Computed values

Formula & Space group & System & Theory & Remark & Result & expt. \\
\hline
NaGe2N3 & Cmc21, #36 & - & PET-OMat-S (machine-learned potential) & - & cell volume per atom 12.6 A^3/atom & - \\
ScAlO3 & R3c & (11-20) surface, 10.1 Å film & SevenNet-l3i5 (machine-learned potential) & - & specific surface energy 1.44 J m-2 & - \\
ZB indium phosphide(110) slab & - & t_film = 12.5 Å & DFT-PBEsol & - & CBM depth below vacuum 4.13 eV & electron affinity = 4.38 eV (single crystal, (110) face, photoelectric threshold minus gap) \\
Hg2ZnTe3 & Imm2 & (010) surface, 20.6 Å film & DFT-HSE06 & - & IP 5.36 eV & - \\
C49 zirconium disilicide & - & neutral Zr vacancy, 30 atoms/cell & DFT (LDA) & - & DOS within ~0.4 eV of E_F 0.247 states/eV per atom & - \\
NaCdP & P63mc, #186 & neutral Na vacancy, relative to the pure elements, supercell of 24 atoms & DFT-r2SCAN & - & energy of formation 2.04 eV & - \\
Hf3TiO8 & Fmm2 & - & PBE0 & - & calculated widest gap in the density of states around E_F 5.860 eV; calculated energy separation between the highest filled and lowest empty states 5.860 eV & - \\
MgCdZnO3(11-20) slab & P3m1, #156 & t_film = 5.0 Å & DFT-PBE & - & CBM depth below vacuum 4.09 eV & - \\
BaPtSi3(100) slab & I4mm, #107 & t_film = 8.8 Å & DFT-PBEsol & doubtful & DOS within ~0.2 eV of E_F 0.388 states/eV per atom & - \\
InGaCuO4 & R3m, #160 & - & DFT-PBEsol & - & calculated VBM–CBM gap 0.00 eV & - \\
Li4AsP3Se8 & Cm, #8 & - & PET-OMat-S (machine-learned potential) & - & G_Hill 13.57 GPa; polycrystalline Young's modulus (Hill) 32.65 GPa; highest Gamma-point phonon wavenumber of the calculated cell 393.6 1/cm; excess enthalpy over a mechanical mixture of C2/m LiAsSe2 and C2/m LiPSe2 0.587 meV per atom; Poisson's ratio ν_H in the Hill approximation 0.203; longitudinal wave speed c_L in a polycrystal 3.046 km s⁻¹ & - \\
moncheite (platinum ditelluride) & - & Sb at the Te position, 5.56% Sb-doped & PBE+D3(BJ) & - & DOS within ~0.4 eV of E_F 0.360 states/eV per atom & - \\